amorphous Al2O3 with 7.2 OH per nm², C atom (in C12H31MoN4; bonded to 3 H and N; C-N 1.47 Å) of reacted Mo(NtBu)2(NMe2)2 (turned into C12H31MoN4 (with H from the slab, on O)), coverage 0.45 per nm² / r2SCAN ΔSCF on r2SCAN+rVV10 geometries (remark: not checked against measurements; one small patch, and a learned potential made the glass; the surface is metastable, as it has a lower form; other products may be lower) / C 1s binding energy shift with respect to C bonded to 3 H and N in vapour-phase Mo(NtBu)2(NMe2)2 0.79 eV / initial-state part of the C 1s shift (relative to C bonded to 3 H and N in gaseous Mo(NtBu)2(NMe2)2) 1.38 eV / final-state (screening) part of the C 1s shift (relative to C bonded to 3 H and N in gaseous Mo(NtBu)2(NMe2)2) -0.59 eV
m-hafnium oxide, barium substitutional on hafnium paired with a tantalum substitutional on hafnium, net magnetization 0 μB (q = -1), 1 μB (q = -2) / DD-r2SCAN (remark: the host also self-traps holes; such values missed their lab check) / vertical transition energy for radiative hole capture, initial charge state -2 4.39 eV / optical ionization energy (vertical) for hole detrapping from charge -1 6.38 eV
zinc-blende InP in F-43m, Mg on In's site next to P on In's site, charge +1, atom: In with 4 P at 2.54 to 2.67 Å, 4.1 Å from the defect / PBEsol ΔSCF on r2SCAN geometries (remark: such values missed their lab check, which had only other elements; one k-point can split like atoms by about 0.3 eV) / In 3d core-level shift relative to the perfect crystal 0.36 eV
4H-silicon carbide, aluminum substitutional on silicon paired with an oxygen substitutional on carbon, 4H polytype, charge 0, spin 1/2, on the hexagonal site of C and the quasi-cubic site of Si, about C1 symmetry, nucleus: C with 4 Si at 1.85 to 1.88 Å, 1.85 Å from the atom with the most spin / r2SCAN on HSE06 geometries / Voronoi spin population of the atom 0.037 electrons
a-Ga-Zn-O (cation ratio Ga:Zn = 1:2), O atom (neighbours Ga at 1.86 Å (which has 4 O), Ga at 1.98 Å (5 O), Zn at 2.02 Å (3 O); 2.98 Å from the defect) at an O vacancy holding one H (charge 0; as H on metal; the missing O was bonded to 1 Ga and 3 Zn; nearest metals Ga at 2.0 Å, Zn at 2.0 Å, Zn at 2.3 Å, Zn at 2.4 Å and Ga at 3.6 Å) / HSE06 on r2SCAN geometries (remark: a learned potential made the glass; this form is never the stable one in HSE06) / s-projected atomic spin population (PAW sphere) 0.006 electrons / atomic p spin population (PAW sphere) 0.048 electrons
rutile GeO2 in P42/mnm, N on O's site next to N on O's site, charge +1, spin 1/2, about C1 symmetry, nucleus: Ge with 5 O at 1.87 to 1.89 Å and 1 N at 2.08 Å, 3.11 Å from the atom with the most spin / r2SCAN on HSE06 geometries (remark: this charge is never the stable one) / Voronoi spin population of the atom 0.024 electrons
ordered AlSb0.125As0.875 in F-43m, ruthenium substitutional on aluminum, ordered alloy, 16e site, 3 As + 1 Sb neighbours at a mean 2.49 Å, pure elements as reservoirs / rev-vdW-DF2 with HSE06 band edges (remark: not checked against measurements) / defect formation energy E^f for a mid-gap Fermi level 2.63 eV / stable charge state q at midgap EF 1 e
the reaction cyclo[C(O)CHCHCHCHCH]* → CHCHCHCHCHCO* on Rh(100) / rev-vdW-DF2 (remark: this method missed its lab check) / forward activation barrier from the adsorbed reactant 1.03 eV
Ru/Pt(100), single adatom at a close-packed step / transition-state theory on PBEsol with r2SCAN+rVV10's prefactor (remark: the same calculation in r2SCAN+rVV10 missed its lab check on barriers) / step-down hop rate per path at 25 °C 1e-12 s⁻¹ / step-down hop rate per path at 100 °C 8.6e-08 s⁻¹ / step-down hop rate per path at 250 °C 0.035 s⁻¹ / step-down hop rate per path at 400 °C 44 s⁻¹
gaseous V(NCO)4, name: tetrakis(isocyanato)vanadium / ωB97M-V without VV10//ωB97X-D3(BJ) / permanent dipole moment (PDM) 0.01 D
rutile tin dioxide, yttrium substitutional on tin, net magnetization 2 μB (q = +1), 1 μB (q = 0) / HISS (remark: such barriers missed their lab check, and real ones can be far lower) / classical barrier to electron trapping by the defect in charge state +1, from configuration-coordinate curves 0.46 eV / Marcus barrier for electron capture in charge state +1 0.49 eV / classical hole-capture energy barrier from the crossing of the configuration-coordinate curves, initial charge 0 0.04 eV / Marcus-theory energy barrier to hole capture, initial charge 0 0.04 eV
a-In-Ga-O (cation ratio In:Ga = 1:2), O atom (bonded to 3 Ga at 1.89 to 2.05 Å), defect-free, melt-quenched sample 3 / LAK on r2SCAN geometries (remark: such values missed their lab check; a learned potential made the glass) / ¹⁷O C_Q 5.61 MHz
elementary step CO2* → CO* + O* on the CO-precovered (11.2 per nm²) Al-terminated RuAl(100) surface, lateral cell area: 1.07 nm² / rev-vdW-DF2 (remark: the layer rearranges into a higher form than its reference, and a lower one may exist) / transition-state C–O bond length for the bond being broken 1.83 Å / magnitude of the imaginary vibrational wavenumber at the saddle point, slab kept rigid 178 1/cm / q_Bader(ads) at the TS -1.58 e / zero-point vibrational energy correction to the forward reaction barrier -0.07 eV
Al(CH3)3 adsorbed on Al/Ni-terminated NiAl(110) precovered with 1.2 dmap per nm², 1.64 nm² cell, dmap: 1-dimethylamino-2-propoxide / rev-vdW-DF2 (remark: the layer rearranges into a lower form than its reference; the search may have missed a lower arrangement of the layer) / Bader charge on the adsorbate (net) -0.20 e / work-function difference between the surface with and without the adsorbate 0.37 eV / highest harmonic vibrational frequency of the adsorbate 2990 1/cm
reaction Co(iPr-amd)2(g) + 12 H2O2(g) → Co(s) + 12 CO2(g) + 4 HCN(g) + 27 H2(g), iPr-amd: N,N'-diisopropylacetamidinate / optB88-vdW//rev-vdW-DF2 (remark: this method missed its lab check, putting depositions too far uphill) / ΔE_rxn (electronic) -20.78 eV / Gibbs free energy of reaction at 200 °C and 1 bar partial pressure of each gas -44.41 eV / Gibbs free energy of reaction at 300 °C and 1 bar partial pressure of each gas -48.15 eV / Gibbs free energy of reaction at 400 °C and 1 bar partial pressure of each gas -51.93 eV
wurtzite ZnO in P63mc, Ag on Zn's site next to a vacancy of Zn, net spin 1 μB at charge -2 and 0 μB at charge -3 / DD-r2SCAN + one-dimensional multiphonon theory with HSE06 coupling (remark: the pair isn't bound at some charges; such values missed their lab check badly, and real capture can be far faster) / direct non-radiative multiphonon capture cross-section for electrons at room temperature, defect initially in charge state -2 4.3e-18 cm²